formula, symmetry, case, functional, remark, result
monoclinic Cd3Mg2S2Se3 (010), "Cm, monoclinic", 4.2 Å film, r2SCAN, -, CBM depth below vacuum 3.45 eV
cubic K2FrAs, "Fm-3m, cubic", "Cs-for-K substitution (CsK), 1 in 16", HSE06, -, calculated occupied-unoccupied gap 1.030 eV
tetragonal TaHf2Si2, "P4/mbm, tetragonal", -, r2SCAN+rVV10, -, formation energy per atom -0.86 eV atom⁻¹
tetragonal V3Te2, "I4/mmm, tetragonal", -, r2SCAN+D3(BJ), -, density of electronic states g(E) within roughly 0.4 eV on either side of the Fermi level 0.668 states/eV per atom
triclinic HgIn2Te2, "P-1, triclinic", "neutral Te vacancy defect (VTe) (6-fold site), 30-atom cell, from the pure elements", SOGGA, doubtful: it includes the strain energy of another functional's geometry, ΔE_f 1.52 eV
rhombohedral CuAg6 (10-11), "R-3, rhombohedral", 14.2 Å film, r2SCAN, -, surface energy γ 1.14 J/m2
PtNi3, R-3m, "(11-20) surface, 3.9 Å film", PBEsol, -, calculated band gap E_g 0.00 eV
monoclinic BaSiP2O8, "C2/m, monoclinic", "Ge-for-Si substitution (GeSi), 1 in 4", HSE06, -, energy of substitution 3.26 eV
monoclinic Ga6Te4SeS, "Cm, monoclinic", "2D sheet, 1 layer", HSE06+D3(BJ), doubtful, ionization energy 5.73 eV
rhombohedral CoRh2Ru (11-20), "R-3m, rhombohedral", 4.0 Å film, r2SCAN, doubtful, net spin moment 0.69 μB per atom
monoclinic Ag2MgSiSSe3, "Cm, monoclinic", "Br-for-Se substitution (BrSe) (site 1 of 2), 1 in 12", r2SCAN+D3(BJ)-ATM, -, M_tot per cell 1 Bohr magnetons; maximum local spin moment 0.260 Bohr magnetons
Sc4PtCu2Ga, R-3m, "(10-10) surface, 5.3 Å film", r2SCAN+SOC, -, calculated band gap E_g 0.00 eV
trigonal ordered Ta0.5Nb0.5C, "P31m, trigonal", "neutral interstitial Nb (Nb(i)), 36-atom cell", PBEsol, -, density of electronic states g(E) within roughly 0.4 eV on either side of the Fermi level 0.479 states/eV per atom
tetragonal Al5RhCa, "P4/mmm, tetragonal", "Ga-for-Al substitution (GaAl) (12-fold site), 1 in 20", r2SCAN, -, energy of substitution -0.20 eV
trigonal Al3GaAs2Sb2, "P3m1, trigonal", -, LAK, -, electron effective mass m* 0.09 m0
A15 AlNb3, -, "Mo-for-Nb substitution (MoNb), 1 in 24", r2SCAN, -, density of electronic states g(E) within roughly 0.4 eV on either side of the Fermi level 1.168 states/eV per atom
monoclinic Zn3Cd2SSe4 (100), "C2, monoclinic", 9.1 Å film, HSE06, -, calculated band gap E_g 1.94 eV
BaH4O3, Pmc21, "neutral H vacancy (site 3 of 3), 32-atom cell, from the pure elements", PBEsol, -, ΔE_f 3.13 eV
orthorhombic Au2Ca, "Imma, orthorhombic", "neutral N interstitial (N(i)), 24-atom cell", LDA, -, density of electronic states g(E) within roughly 0.4 eV on either side of the Fermi level 0.297 states/eV per atom
monoclinic Sn4Zn2Sr3 (010), "C2/m, monoclinic", 9.3 Å film, PBEsol, -, density of electronic states g(E) within roughly 0.2 eV on either side of the Fermi level 0.452 states/eV per atom
monoclinic Pb5Sn3Ca4Eu2, "C2, monoclinic", -, r2SCAN, -, cell volume per atom 32.4 Å³ per atom
orthorhombic Co2USi2, "Fmmm, orthorhombic", "neutral H interstitial (H(i)), 30-atom cell, from the pure elements", PET-OMat-S (machine-learned potential), -, ΔE_f 0.26 eV
orthorhombic La2OSe2, "Cmc21, orthorhombic", -, HISS+SOC, -, calculated band gap E_g 3.08 eV
orthorhombic Zn6Mg2SeS3Te4, "Fmm2, orthorhombic", -, r2SCAN, -, "E_mix (ref. MgZn3Se2Te2 and MgZn3S2Te2, both Pmm2) 4.855 meV atom⁻¹"